With r2SCAN+rVV10, we obtain for a surface Si atom (bonded to C and 2 Si, and to O of the adsorbate; 1.8 Å below the adsorbate-free surface's top heavy atom; one of 2 alike) beside reacted RuO4 (split into HORu (with H from the slab, on C) and 3 × O (on Si)) on Si(111) slab with every first-layer Si terminated by a single CH3 (coverage 0.87 per nm²) (remark: other products may be lower) a bond length Si-C of 1.87 Å, a shortest bond length Si-Si of 2.30 Å, a longest bond length Si-Si of 2.33 Å and a bond length Si-O (to the adsorbate) of 1.66 Å.
With RPBE at r2SCAN's lattice, we obtain for the point defect Si_i in 3C-silicon carbide (3C polytype, charge 0, C2v symmetry) a bond length Si-C (the shortest at the defect) of 1.777 Å.